Calculations on an AlB₂PAs₂(1 0 0) slab (space group Imm2, #44) (5.3 Å film) with WC yield a vacuum work function of 5.33 eV. With mBEEF, we obtain for a neutral interstitial carbon atom (Cᵢ) in Ba₂Al₇Ge (space group P4̄m2, #115) (40-atom cell) a mean density of states in a window of roughly ±0.4 eV centred on E_F of 0.243 states/eV per atom.